{"formula": "aqueous-phase complexation reaction Ti(OH)4(H2O)2 + H2PO2⁻ + H⁺ ⇌ Ti(H2PO2)(OH)3(H2O)2 + H2O", "case": "ligand, in any protonation state: hypophosphite", "xc": "ωB97M-V/SMD//B3LYP-D4 with 12 explicit outer waters plus a DLPNO-CCSD(T) correction found without them", "remark": "not checked against measurements, and ωB97M-V/SMD's mean absolute error on binding constants is 1.8 log units", "log K at 25 °C": 10.6}
{"formula": "Al substituting for Cu at the (101)[010] symmetric tilt grain boundary in θ-CuAl2", "case": "one antisite atom per 0.92 nm²", "xc": "RPBE", "remark": "not checked against measurements; a lower structure of the clean boundary exists", "lowest segregation energy, referenced to a substitutional site in bulk CuAl2 (negative values favour segregation) [eV]": -0.01}
{"formula": "vapor-phase ligand metathesis of TaCl5 with Si2H6 giving TaHCl4 and SiH3SiH2Cl", "xc": "ωB97M-V//ωB97X-D3(BJ)", "quantum tunnelling correction factor at 100 °C from the Eckart model for the highest transition state": 1, "quantum tunnelling correction factor at 200 °C from the Eckart model for the highest transition state": 1, "quantum tunnelling correction factor at 300 °C from the Eckart model for the highest transition state": 1, "quantum tunnelling correction factor at 400 °C from the Eckart model for the highest transition state": 1}
{"formula": "methylated a-SiO2 slab modeling SiOCH, bearing 2.8 Si-CH3 groups and 1.4 OH groups per nm²", "case": "(1,3-cyclohexadiene)(p-cymene)ruthenium adsorbed on a full inhibitor layer of (dimethylamino)trimethylsilane (bound by SiMe3(NMe2) + H* → SiC3H9* + C2H7N; 0.7 per nm²), cell footprint 1.45 nm²", "xc": "transition-state theory on ωB97M-V//r2SCAN+rVV10", "remark": "not checked against measurements; one patch of a glass that a learned potential made; the slab may have a lower form; with estimated vibrations", "Arrhenius desorption activation energy of the intact molecule at 250 °C [eV]": 0.83, "log10 of the rate constant for non-dissociative desorption in s⁻¹ at 150 °C": 9.0, "log10 of the rate constant for non-dissociative desorption in s⁻¹ at 250 °C": 10.9, "log10 of the rate constant for non-dissociative desorption in s⁻¹ at 350 °C": 12.2}
{"formula": "silver interstitial close to the amorphous HfO2/amorphous In3GaZn2O8 interface", "case": "0.5 Å into the amorphous In3GaZn2O8 from interface 2, bonded to 4 O at charge +3, bonded to 3 O + 1 Zn at charge +1", "xc": "DFT-HSE06", "remark": "one site in one model", "total spin moment in charge state +1 [μB]": 0.00, "d(Ag–O), shortest bond of the Ag atom, q = +1 [Å]": 2.181, "IAO partial charge on Ag (charge state +1) [e]": 0.73}
{"formula": "the Co adatom on Si-terminated fluorite CoSi2(311)", "case": "ideal cut, lowest-energy termination", "xc": "DFT-r2SCAN", "remark": "not checked against measurements; its lowest form is Si vacancy plus Si adatom plus Co adatom; this ideal face wouldn't be stable in equilibrium", "effective formation energy, measured from the perfectly stoichiometric bulk crystal at 300 °C [eV]": 0.48}
{"formula": "the gas-phase reaction TiI4 + H2S → TiI3(SH) + HI", "xc": "ωB97M(2)//PBE0-D3(BJ)", "remark": "not checked against measurements", "molar enthalpy of reaction, Δ_rH_m, at 298 K [kJ mol⁻¹]": 56.7}
{"formula": "gaseous ZnO", "case": "name: zinc monoxide", "xc": "CCSD(T)//ωB97X-D3(BJ)", "remark": "not checked against measurements; not a one-electron transition, so may not be a spectrum's first strong band; the neutral has a lower form", "vertical ionization potential [eV]": 8.85}
{"formula": "O adatom on Mo(110) precovered with 10.7 O atoms per nm²", "case": "1.12 nm² of surface per periodic cell", "xc": "RPBE//rev-vdW-DF2", "remark": "the same calculation in rev-vdW-DF2 missed its lab check on clean surfaces; the layer has a lower arrangement that the search missed", "E_f (vs. H2O(g), H2(g)) [eV]": -0.90, "adsorption energy difference from the bare surface (positive if weaker) [eV]": 0.51}
{"formula": "Ag", "sg": "Fm-3m", "case": "in shear on (111) along [11-2], other stresses relaxed", "xc": "DFT-r2SCAN", "ε⊥ (normal to the slip plane) at shear strain γ = 1.4% [%]": 0.0, "ε⊥ (normal to the slip plane) at shear strain γ = 3.5% [%]": 0.1, "ε⊥ (normal to the slip plane) at shear strain γ = 7% [%]": 0.2, "ε⊥ (normal to the slip plane) at shear strain γ = 10.5% [%]": 0.4, "ε⊥ (normal to the slip plane) at shear strain γ = 12.2% [%]": 0.5, "ε⊥ (normal to the slip plane) at shear strain γ = 14% [%]": 0.6}
{"formula": "reaction Mo(PF3)6(g) + 2 SiH2I2(g) → MoSi2(s) + 6 PF3(g) + 4 HI(g), per Mo(PF3)6 consumed", "xc": "r2SCAN+rVV10//rev-vdW-DF2", "remark": "this method missed its lab check, putting depositions too far uphill", "electronic energy of reaction [eV]": 5.34, "ΔG_rxn (200 °C, each gas at 1 bar) [eV]": -0.25, "ΔG_rxn (300 °C, each gas at 1 bar) [eV]": -1.28, "ΔG_rxn (400 °C, each gas at 1 bar) [eV]": -2.31}
{"formula": "unpassivated, adsorbate-free Si(001) surface, 2×1", "case": "reaction SiH2Cl2(g) → SiH2Cl* + Cl* (dissociative adsorption; the two halves go to the two atoms of one dimer) at whichever two nearby dimer atoms give the lowest path (bare Si and bare Si), cell cross-section 2.36 nm² parallel to the surface", "xc": "HSE06-D3(BJ)//r2SCAN+rVV10", "remark": "not checked against measurements", "adsorption energy prior to reaction, negative for binding [eV]": -0.59, "ΔE_rxn from the separated reactants to the product [eV]": -2.48, "best-site reaction energy, separated reactants to product (best of the sites found) [eV]": -2.53}